Calculated properties

rhombohedral WSiC2 [R3m, no. 160]; sX-LDA; density of states within about 0.2 eV of the Fermi level: 0.300 states/eV per atom; mean Fermi velocity: 4.363 10⁵ m/s
Al4PAs2Sb [I-42m], +2% uniaxial strain along [100]; GGA-PBEsol; volume: 24 Å³ per atom
tetragonal RbN3 [P4/mmm, no. 123]; MS0; theoretical smallest direct gap: 4.289 eV
tetragonal Pd4Zn2GaSn [P4/mmm, no. 123]; GGA-PBEsol; lowest optical phonon at the zone centre (negative if imaginary): 82.75 cm⁻¹; resistivity from phonons at 300 K (in the basal plane): 17.64 μΩ cm; resistivity from phonons at 300 K (along c): 15.11 μΩ cm; electron-phonon coupling constant λ: 0.695; electrons' mean free path at 300 K: 6.162 nm
MgZn2SeTeS [Cm]; OFR2; volume: 24 Å³ per atom
rhombohedral ScInSSe [R3m, no. 160]; optB88-vdW; formation energy: -1.5 eV per atom
monoclinic WMoSiGe3 [Cm, no. 8], uniaxially strained by +1% along [100], zero transverse strain; GGA-PBEsol; theoretical band gap: 0.0 eV
orthorhombic InAlAsSb [Pmm2, no. 25], uniaxial strain ε = -1.2% along [010]; r²SCAN; lowest optical phonon at the zone centre (negative if imaginary): 36.53 cm⁻¹
trigonal KNaZn2P2 [P-3m1, no. 164]; HSE; theoretical band gap: 1.8 eV
trigonal CdZn5S4Te2 [P3m1, no. 156]; SevenNet-0 (machine-learned potential); elastic constant C44: 16.25 GPa; Poisson's ratio (Hill average): 0.350; longitudinal speed of sound in a polycrystal: 4.095 km/s; transverse speed of sound in a polycrystal: 1.967 km/s; elastic Debye temperature: 227.8 K
cubic Cs2SrCaCl6 [Fm-3m, no. 225]; GGA-PBEsol; bulk modulus: 25 GPa
orthorhombic Al5As3Sb2 [Imm2, no. 44]; r²SCAN; lowest optical phonon at the zone centre (negative if imaginary): 63.42 cm⁻¹; mean lattice thermal conductivity at 300 K: 37.77 W/(m K); mean lattice thermal conductivity at 300 K with a single isotope of each element: 38.45 W/(m K)
orthorhombic Cs2TaOBr3Cl2 [Fmm2, no. 42]; GGA-PBEsol; formation energy: -1.8 eV per atom
rhombohedral Mg2Cu3S4Te [R3m, no. 160], uniaxial strain ε = -3% along [0001]; r²SCAN; density of states within about 0.2 eV of the Fermi level: 0.701 states/eV per atom; energy relative to the unstrained cell: 5.470 meV/atom; uniaxial stress, positive in tension: -2.600 GPa
RhAl2In [I-4m2]; r²SCAN; resistivity times mean free path, ρλ (in the basal plane): 11.68 10⁻¹⁶ Ω m²; resistivity times mean free path, ρλ (along c): 16.40 10⁻¹⁶ Ω m²
cubic MgTi2O4 [Fd-3m, no. 227]; TM; theoretical band gap: 0.0 eV